Crystal & Case & Functional & Remark & Result \\
\hline
N_O near the SiO$_2$/Al$_{0.25}$Ga$_{0.75}$N heterointerface on the polar faces & N-face (000$\bar{1}$) Al$_{0.25}$Ga$_{0.75}$N/a-SiO$_2$ interface 2, site 2.5 Å into the SiO$_2$, bonded to 2 Si & r2SCAN & one site in one model; includes a wider rearrangement of the stack; not converged with the cell's size; the same calculation in HSE06 missed its lab check & transition level above valence band of Al0.25Ga0.75N (+2/+1) 0.19 eV \\
interstitial O near the interface of Al2O3 on Al0.25Ga0.75N(0001) & 4.8 Å into the Al0.25Ga0.75N from interface 1, the Ga face, (0001), of Al0.25Ga0.75N against Al2O3, bonded to 2 Al + 2 Ga at charge +2, bonded to 3 Al at charge -2 & HSE06 & one site in one model; includes a wider rearrangement of the stack; the defect moves or rebonds away from this site; this method missed its lab check & transition level above valence band of Al0.25Ga0.75N (+2/0) 1.20 eV; transition level below conduction band of Al0.25Ga0.75N (+2/0) 2.52 eV; transition level above valence band of amorphous Al2O3 (+2/0) 1.41 eV; transition level below conduction band of amorphous Al2O3 (+2/0) 4.03 eV; transition level above valence band of Al0.25Ga0.75N (0/-2) 3.12 eV; transition level below conduction band of Al0.25Ga0.75N (0/-2) 0.59 eV \\